Calculations on Cs2PbZnBr6 (Fm-3m) with r²SCAN+rVV10 shifted to the HSE06 gap yield an absorption threshold for vertical transitions at α = 10 μm⁻¹ of 3.45 eV, an α at 589 nm (direct transitions only) of 0.00 per μm and an ideal PCE at 0.5 μm absorber thickness (direct transitions only) of 1.1 %.
With DFT (r2SCAN), we obtain for MgRuCuZn (Pmmm, orthorhombic) a shear modulus of 70.4 GPa, a modulus of elasticity of 180 GPa, a Poisson's coefficient ν of 0.28, a density of 7.71 g/cm3, a bulk modulus of 137 GPa and a universal elastic anisotropy index of 0.84.